nickel (Ni) (Fm$\bar{3}$m, cubic), step-edge kink (close-packed B step with triangular microfacets) on the (111) facet, from the unreconstructed (9 11 5) vicinal surface, kink spacing 6.1 Å, terrace width 7.1 Å; r2SCAN+rVV10 on rescaled PBEsol geometries (remark: this method missed its lab check); energy cost of forming a single kink: 260 meV; average distance between independent, thermally generated kinks as estimated at 25 °C: 3000 nm; average distance between independent, thermally generated kinks as estimated at 200 °C: 71 nm; average distance between independent, thermally generated kinks as estimated at 400 °C: 11 nm
gallium zinc oxide (amorphous, 5 Ga per 1 Zn), O atom (bonded to 3 Ga at 1.84 to 1.94 Å), quenched sample no. 6, free of defects; r2SCAN with semicore states (remark: such values missed their lab check; a learned potential made the glass); ¹⁷O QCC (C_Q): 5.93 MHz
Co(CO)_ads → Co_ads + CO_ads step on the Si-terminated CoSi$_2$(111) surface; rev-vdW-DF2 (remark: the barrier may be too low, as DFT didn't follow the whole path); breaking Co-C bond distance at the TS: 4.01 angstrom; magnitude of the imaginary vibrational wavenumber at the saddle point, slab kept rigid: 20 cm-1; transition-state net Bader charge of the adsorbate: -0.82 e; ZPE(TS) − ZPE(reactant state): -0.03 eV
interstitial O in amorphous In-Ga-Zn oxide (In:Ga:Zn = 2:1:1), at a site where it rests at charge 0 as a peroxide ion, with O bonded to In at 2.25 Å, In at 2.34 Å, and O bonded to In at 2.23 Å, In at 2.29 Å, In at 2.30 Å, Fermi level at the conduction band minimum, against ½O2; DD-PBE0 (remark: a learned potential made the glass; not checked against measurements, and a related check on crystals missed; a single hole may be bound too weakly; one site in one model; includes a lasting rearrangement of the glass); ΔE$_f$ (charge -1): 0.17 eV